First-principles data

Compound & System & Theory & Remark & Shortest bond length Al-Ru [Å] & Longest bond length Al-Ru [Å] & Shortest bond length Al-Al [Å] & Longest bond length Al-Al [Å] & Bond length Al-C (to the adsorbate) [Å] & Bond length Al-Ru (to the adsorbate) [Å] \\
\hline
clean (110) surface of RuAl & surface Al atom (bonded to 6 Ru and 3 Al, and to C and Ru of the adsorbate; level with the adsorbate-free surface's top heavy atom) beside intact adsorbed tricarbonyl(2,3-dimethylbutadiene)ruthenium, coverage 1.00 per nm² & r2SCAN+rVV10 & at best metastable, as a reacted form is lower & 2.51 & 2.72 & 2.92 & 3.01 & 2.32 & 2.62 \\